DFT results

| Crystal | Symmetry | Functional | Remark | Lowest ω_opt(Γ) (< 0 if imaginary) [cm-1] |
|---|---|---|---|---|
| tetragonal HfNb₂Mo | P4/mmm, #123 | PET-MAD-S 1.6 (machine-learned potential) | - | 103.1 |
| triclinic Y₃CuO₆ | P1̄, #2 | SevenNet-l3i5 (machine-learned potential) | - | 102.9 |
| monoclinic Nb₂Mo₂CN₃ | P2/m, #10 | PET-MAD-S 1.6 (machine-learned potential) | - | 124.6 |
| monoclinic PbCdOCl₂ | P2₁/c, #14 | PBEsol | - | 23.92 |
| hexagonal Sc₃ZnAl₃Si₂ | P6̄2m, #189 | MACE-MPA-0 (machine-learned potential) | - | 131.6 |
| trigonal Sc₃As₂S | P3̄m1, #164 | PBEsol | - | 123.7 |
| tetragonal TiCoAgAl | P4mm, #99 | EAM (force field) | doubtful: it relaxed to a cell whose proportions differ from the given one's by over 8% | 90.03 |
| Ta2CrS6 | C2/m | rVV10 | - | 56.77 |
| Ga5PAs2Sb2 | Cm | MACE-MPA-0 (machine-learned potential) | - | 50.07 |
| Pd8In | I4/mmm | PET-OMAD-S (machine-learned potential) | - | 119.7 |
| monoclinic Hg₃S₂Se | Cc, #9 | PBEsol | - | 22.89 |
| hexagonal V₄ZnAlC₂ | P6̄m2, #187 | PBEsol | - | 96.90 |
| trigonal VMo₃Ga₂C₂ | P3m1, #156 | PET-MAD-S 1.6 (machine-learned potential) | - | 73.56 |
| tetragonal YAu₂Al₂ | I4/mmm, #139 | MACE-MPA-0 (machine-learned potential) | - | 60.52 |
| rhombohedral NiCu₄Al₂ | R3m, #160 | MACE-MPA-0 (machine-learned potential) | - | 57.43 |
| monoclinic Sr₅CaO₆ | C2/m, #12 | rigid-ion Morse (force field) | - | 118.1 |
| tetragonal BaSr₂CaSb₂O | I4mm, #107 | MACE-MPA-0 (machine-learned potential) | - | 50.40 |
| rhombohedral Ga₃Al₂PSb₄ | R3m, #160 | PBEsol | - | 33.18 |
| tetragonal FrNa₂SbS₄ | I4̄2m, #121 | PBEsol | - | 42.91 |
| monoclinic Pt₂AuZn₆ | C2/m, #12 | PBEsol | - | 50.59 |
| tetragonal MgZn₂SSe₂ | I4̄m2, #119 | SevenNet-0 (machine-learned potential) | - | 71.64 |
| tetragonal TiNi₅Cu₂ | I4/mmm, #139 | MACE-MPA-0 (machine-learned potential) | - | 132.7 |
| tetragonal CaRh₂GaGe | P4/nmm, #129 | PET-OMAD-S (machine-learned potential) | - | 54.87 |
| tetragonal Ni₈In | I4/mmm, #139 | PET-OMat-S (machine-learned potential) | - | 130.6 |
| monoclinic CdSnZnO₃ | P2₁/m, #11 | SevenNet-l3i5 (machine-learned potential) | - | 49.13 |
| rhombohedral MgSc₂Pd₄Sn | R3̄m, #166 | PBEsol | - | 66.11 |
| tetragonal Ti₂VCN₂ | I4/mmm, #139 | PBEsol | - | 229.0 |
| Ti4Co | I4/m | MEAM (force field) | doubtful: it relaxed to a cell whose proportions differ from the given one's by over 8% | 172.1 |
| BaMgS2 | Pnma | PBEsol | - | 25.62 |
| tetragonal Ti₅Co₄Cu | P4/mmm, #123 | PBEsol | - | 60.65 |
| rhombohedral Sc₂Au₄ZnGa | R3̄m, #166 | PET-OMat-S (machine-learned potential) | - | 36.84 |
| tetragonal Ca₃Mg₄ | I4/mmm, #139 | SevenNet-l3i5 (machine-learned potential) | - | 61.16 |